Simulation summary

a-Al2O3 slab with 7.2 surface OH per nm², reaction [C8H17S]* + MoO2Cl2 → Cl* + [C8H17S]MoO2Cl at a full inhibitor layer of 1-octanethiol (bound by OctSH + OH* → C8H17S* + H2O; 4.5 per nm²), 1.11 nm² cell | r²SCAN+rVV10 (remark: one patch of a glass that a learned potential made; the slab has a lower form) | Bader net atomic charge of the reacting Al at the saddle point: 2.55 e | Bader net atomic charge of the reacting S at the saddle point: -0.61 e | Bader net atomic charge of the reacting Mo at the saddle point: 2.40 e | Bader net atomic charge of the reacting Cl at the saddle point: -0.66 e